Calculated properties

r2SCAN with HSE06 band edges predicts that the Pd_i defect in BaO8P2Pd (space group C2/m, no. 12) (remark: further charges may be stable) has a (+/0) defect level above the top of the valence band of 1.96 eV and a (+/0) defect level below the bottom of the conduction band of 0.64 eV.
DD-RSH-CAM predicts that the Va_O defect in scheelite LaNbO4 has a (-/2-) defect level above the top of the valence band of 5.99 eV and a (-/2-) defect level below the bottom of the conduction band of 1.06 eV.
r2SCAN with HSE06 band edges predicts that the Re_Zn defect in GaInO4Zn (space group R3m, no. 160) has a (4+/3+) defect level above the top of the valence band of 1.25 eV, a (4+/3+) defect level below the bottom of the conduction band of 1.75 eV, a (3+/2+) defect level above the top of the valence band of 2.75 eV and a (3+/2+) defect level below the bottom of the conduction band of 0.26 eV.
hybrid DFT (HSE06) gives interstitial H in AlGeP (space group P3m1) a (+/-) defect level above the top of the valence band of 0.57 eV and a (+/-) defect level below the bottom of the conduction band of 0.72 eV.
DD-RSH-CAM gives the B_Mo defect in 2H-MoS2 (remark: further charges may be stable) a (0/-) defect level above the top of the valence band of 0.35 eV and a (0/-) defect level below the bottom of the conduction band of 0.99 eV.
hybrid DFT (HSE06) gives the Va_N defect in Ca4N2Pd (space group Cmcm, no. 63) (remark: further charges may be stable) a (2+/+) defect level above the top of the valence band of 0.18 eV and a (2+/+) defect level below the bottom of the conduction band of 0.58 eV.
hybrid DFT (HSE06) predicts that a N_O-N_O pair in rhombohedral AlLaO3 has a (4+/3+) defect level above the top of the valence band of 1.10 eV, a (4+/3+) defect level below the bottom of the conduction band of 4.36 eV, a (3+/2+) defect level above the top of the valence band of 1.74 eV, a (3+/2+) defect level below the bottom of the conduction band of 3.72 eV, a (2+/+) defect level above the top of the valence band of 2.29 eV and a (2+/+) defect level below the bottom of the conduction band of 3.17 eV.
hybrid DFT (HSE06) predicts that the Va_As defect in As4Be2GeSi (space group I-4, no. 82) has a (+/0) defect level above the top of the valence band of 0.33 eV, a (+/0) defect level below the bottom of the conduction band of 0.93 eV, a (0/-) defect level above the top of the valence band of 0.88 eV and a (0/-) defect level below the bottom of the conduction band of 0.38 eV.
DD-RSH-CAM gives V on Zn's site in Ca3Cu2Zn2As4 (space group P-3m1) a (0/-) defect level above the top of the valence band of 0.71 eV and a (0/-) defect level below the bottom of the conduction band of 0.06 eV.
DFT (r2SCAN) predicts that the Ag_i defect in La18.18Si18.18O63.64 glass (averaged over sites) (remark: the same calculation in HSE06 failed its lab check; a learned potential made the glass) has a (3+/2+) defect level above the top of the valence band of 0.66 eV, a (2+/+) defect level above the top of the valence band of 0.32 eV, a (+/0) defect level above the top of the valence band of 3.61 eV, a (0/-) defect level above the top of the valence band of 3.15 eV, a (3+/+) defect level above the top of the valence band of 0.49 eV and a (+/-) defect level above the top of the valence band of 3.38 eV.
r2SCAN with HSE06 band edges gives the Nb_Ti defect in Mg3N4SrTi (space group I4_1/a, no. 88) a (+/0) defect level above the top of the valence band of 3.02 eV and a (+/0) defect level below the bottom of the conduction band of 0.58 eV.
hybrid DFT (HSE06) gives Cr on Mg's site in Cu2MgGeTe4 (space group I-42m) a (0/-) defect level above the top of the valence band of 0.58 eV and a (0/-) defect level below the bottom of the conduction band of 0.30 eV.
hybrid DFT (HSE06) gives As on N's site in wurtzite GaN (space group P63mc) (remark: further charges may be stable) a (+/0) defect level above the top of the valence band of 0.50 eV and a (+/0) defect level below the bottom of the conduction band of 2.70 eV. As measured, GaN (P63mc) has a defect level above the valence band of 0.6 eV (for As, donor-like state, approximate value).
DD-RSH-CAM gives Cr on Li's site in Li4TaNb3O12 (space group R3) (site 3a at 0 0 0.5) (remark: further charges may be stable) a (4+/2+) defect level above the top of the valence band of 1.45 eV, a (4+/2+) defect level below the bottom of the conduction band of 4.90 eV and a (2+/+) defect level below the bottom of the conduction band of 1.08 eV.
DD-RSH-CAM gives the Va_Sb defect in BiMgSbSr2 (space group Cmc2_1, no. 36) a (2+/+) defect level above the top of the valence band of 0.38 eV, a (2+/+) defect level below the bottom of the conduction band of 0.86 eV, a (+/0) defect level above the top of the valence band of 1.22 eV and a (+/0) defect level below the bottom of the conduction band of 0.03 eV.
r2SCAN with HSE06 band edges gives the Nb_Hf defect in Hf2O5Se2Y2 (space group I4/mmm, no. 139) (remark: further charges may be stable) a (+/0) defect level above the top of the valence band of 1.64 eV, a (+/0) defect level below the bottom of the conduction band of 1.46 eV and a (0/-) defect level below the bottom of the conduction band of 0.50 eV.
r2SCAN with HSE06 band edges gives the Al_i defect in Al2As3Ga (space group Cc, no. 9) (remark: further charges may be stable) a (3+/+) defect level above the top of the valence band of 0.34 eV and a (3+/+) defect level below the bottom of the conduction band of 1.73 eV.
hybrid DFT (HSE06) predicts that the Va_Ta defect in Ca4O9Ta2 (space group P2_1/c, no. 14) (Wyck. 4e, frac. coords [0.17, 0.51, 0.34]) has a (3+/2+) defect level above the top of the valence band of 0.61 eV.
hybrid DFT (HSE06) gives interstitial H in hexagonal-diamond Ge (space group P63/mmc) a (+/-) defect level above the top of the valence band of 0.16 eV and a (+/-) defect level below the bottom of the conduction band of 0.23 eV.
DD-RSH-CAM gives the O_P defect in wurtzite BP a (0/-) defect level above the top of the valence band of 1.55 eV and a (0/-) defect level below the bottom of the conduction band of 0.19 eV.
hybrid DFT (HSE06) gives the Pd_Hf defect in Hf33.33O66.67 glass (averaged over sites) (remark: this method failed its lab check; a learned potential made the glass) a (2-/4-) defect level above the top of the valence band of 3.64 eV and a (2-/4-) defect level below the bottom of the conduction band of 1.98 eV.
hybrid DFT (HSE06) predicts that the As_S defect in S3Ti (space group P2_1/m, no. 11) (Wyck. 2e, frac. coords [0.03, 0.25, 0.82]) has a (0/-) defect level above the top of the valence band of 0.62 eV and a (0/-) defect level below the bottom of the conduction band of 0.47 eV.
hybrid DFT (HSE06) gives the Va_Sb defect in AlGaInSb3 (space group Imm2, no. 44) (2b site (0, 0.5, 0.91)) a (+/-) defect level above the top of the valence band of 0.48 eV and a (+/-) defect level below the bottom of the conduction band of 0.47 eV.
DD-RSH-CAM predicts that Cl on Se's site in GeAsSe (space group C2/m) (remark: further charges may be stable) has a (+/-) defect level above the top of the valence band of 0.76 eV and a (+/-) defect level below the bottom of the conduction band of 0.39 eV.
DD-RSH-CAM gives a vanadium interstitial in tetragonal scheelite BiO4V (space group I4_1/a, no. 88) a (5+/4+) defect level above the top of the valence band of 1.01 eV and a (5+/4+) defect level below the bottom of the conduction band of 2.90 eV.
hybrid DFT (HSE06) gives the H_i defect in AgPSr (space group P6_3/mmc, no. 194) (remark: further charges may be stable) a (+/-) defect level above the top of the valence band of 0.04 eV and a (+/-) defect level below the bottom of the conduction band of 0.85 eV.
r2SCAN with HSE06 band edges predicts that the Hf_i defect in Hf3O8Sr2 (space group C2/m, no. 12) has a (-/2-) defect level above the top of the valence band of 5.53 eV and a (-/2-) defect level below the bottom of the conduction band of 0.42 eV.
r2SCAN with HSE06 band edges predicts that the Mg_i defect in beta-MgMoO4 (remark: further charges may be stable) has a (+/0) defect level above the top of the valence band of 4.02 eV and a (+/0) defect level below the bottom of the conduction band of 1.17 eV.
hybrid DFT (HSE06) gives B vacancy in MgB4 (space group Pnma) (site 8d at 0.13 0.06 0.44) (remark: further charges may be stable) a (-/2-) defect level above the top of the valence band of 0.31 eV, a (-/2-) defect level below the bottom of the conduction band of 0.36 eV, a (2-/3-) defect level above the top of the valence band of 0.63 eV and a (2-/3-) defect level below the bottom of the conduction band of 0.04 eV.
DD-RSH-CAM gives the B_i defect in beta-BH4K (remark: further charges may be stable) a (3+/+) defect level above the top of the valence band of 2.88 eV, a (3+/+) defect level below the bottom of the conduction band of 7.12 eV, a (+/0) defect level above the top of the valence band of 5.80 eV, a (+/0) defect level below the bottom of the conduction band of 4.20 eV, a (0/-) defect level above the top of the valence band of 6.65 eV and a (0/-) defect level below the bottom of the conduction band of 3.36 eV.
hybrid DFT (HSE06) predicts that the Va_Sb defect in half-Heusler PtSbTb (remark: 4f levels left out) has a (+/0) defect level above the top of the valence band of 0.23 eV, a (+/0) defect level below the bottom of the conduction band of 0.58 eV, a (0/-) defect level above the top of the valence band of 0.47 eV and a (0/-) defect level below the bottom of the conduction band of 0.35 eV.
DFT (r2SCAN) gives the Co_Si defect in Si42.86N57.14 glass (averaged over sites) (remark: the same calculation in HSE06 failed its lab check in oxides; a learned potential made the glass) a (0/-) defect level above the top of the valence band of 0.35 eV, a (-/2-) defect level above the top of the valence band of 1.47 eV and a (2-/3-) defect level above the top of the valence band of 3.17 eV.